ordered RbTe$_{0.75}$Se$_{0.25}$ in Pm, -3% isotropic strain within the (001) plane by PBEsol → average volume per atom 35.3 Å³/atom
tantalum germanide (TaGe) in Fm$\bar{3}$m by HSE06 → calculated electronic band gap 0.00 eV
ordered Mg$_{0.25}$Cd$_{0.75}$Te in Pm$\bar{3}$m by WC → DOS within ~0.2 eV of E$_{F}$ 0.487 states/eV per atom
Zr-Ru-In compound Zr$_{5}$Ru$_{4}$In in P4/mmm, under uniaxial strain of +1.2% in the [100] direction by HSE06 → calculated electronic band gap 0.00 eV
lanthanum chromium carbide (La$_{2}$Cr$_{2}$C$_{3}$) in C2/m by RPA@r2SCAN → ΔH$_{f}$ -0.19 eV per atom
AlSn2TaO6 in Fm-3m by r2SCAN → average volume per atom 11.9 Å³/atom
samarium zinc silicide (Sm$_{2}$ZnSi) in P4/mmm by LDA → calculated electronic band gap 0.00 eV
GeSi$_{3}$C$_{3}$Sn in P3m1 by r2SCAN → DOS within ~0.4 eV of E$_{F}$ 0.114 states/eV per atom
Ti-Ni-Au compound TiNi$_{4}$Au in F$\bar{4}$3m, 7.5 GPa by r2SCAN → unit-cell parameter a 6.574 angstrom, volumetric mass density 11.21 g cm⁻³, mean NN distance 2.458 angstrom, shortest bond length from Ti to its first coordination sphere 2.725 angstrom, first-shell Ti bond distance (max.) 2.847 angstrom, relative volume variation -3.244 %
indium phosphide (InP) by HSE06 → electron effective mass 0.08 m₀ [lab value: electron mass = 0.077 m_e (zincblende, 300 K)]
Li7TaO6 in R3, +1.5% shear strain between [0001] and [11-20] by PBEsol → lowest photon energy hν with α ≥ 10 μm⁻¹ 4.728 eV, reflectance R at λ = 589 nm 11.27 %, n(589 nm) 2.011, absorption index k at 589 nm 0.000, n(193 nm) 1.612, absorption index k at 193 nm 0.885
lanthanum bismuth arsenide (La$_{2}$BiAs) in P4/mmm by PBEsol → DOS within ~0.2 eV of E$_{F}$ 0.116 states/eV per atom, arithmetic mean of the Voigt and Reuss shear moduli 34.49 GPa, aggregate Young's modulus Y (VRH) 87.01 GPa, C11 104.5 GPa, C12 60.92 GPa, C13 16.55 GPa
C$_{6}$H$_{4}$ClNO$_{2}$ in P1, 6 GPa by HSE06+D3(BJ) (remark: without LO-TO splitting) → highest optical phonon frequency at Γ 3301 cm-1
W2VSnTe8 in P3m1 by rev-vdW-DF2 → DOS within ~0.4 eV of E$_{F}$ 0.607 states/eV per atom, spin polarization ratio near the Fermi energy 6.21 %, maximum atom-resolved spin moment 0.719 μB
HfZr$_{4}$Se$_{5}$Te$_{5}$ in P3m1, under uniaxial strain of +1.5% in the [1$\bar{1}$00] direction by r2SCAN+rVV10 → average lateral strain -0.308 %
lithium magnesium mercury fluoride (Li$_{2}$MgHgF$_{6}$) in P4/mmm by HSE06@PBE → calculated electronic band gap 1.76 eV
Pb$_{3}$SeTe$_{2}$ in P$\bar{3}$m1 by M08-SO → calculated electronic band gap 2.69 eV
Sr-Mg-Ga compound SrMgGa$_{4}$ in P6/mmm by PBEsol → ΔH$_{f}$ -0.35 eV per atom
HfSnMo2O10 in P-1 by r2SCAN → average volume per atom 15.9 Å³/atom
LaCN2Cl in P21/m, -3.6% biaxial strain in the (001) plane, other dimensions held by PBEsol → strain energy 35.07 meV per atom, avg. in-plane stress (+ = tension) -10.73 GPa
Ru-Cu-Al compound RuCuAl$_{2}$ in P4/mmm by HSEsol → DOS within ~0.2 eV of E$_{F}$ 0.200 states/eV per atom, mean magnitude of the group velocity on the Fermi surface 9.852 10⁵ m/s
Ni-Ag-Sn compound NiAg$_{2}$Sn$_{4}$ in C2/m by PBEsol → lowest zone-center optical phonon frequency (negative if imaginary) 53.45 cm-1
CrGaB$_{2}$O$_{6}$ in R$\bar{3}$, under uniaxial strain of +2.25% in the [0001] direction by PBEsol → average volume per atom 8.7 Å³/atom
Lu6In2O in Fm-3m by r2SCAN-L → DOS within ~0.2 eV of E$_{F}$ 0.916 states/eV per atom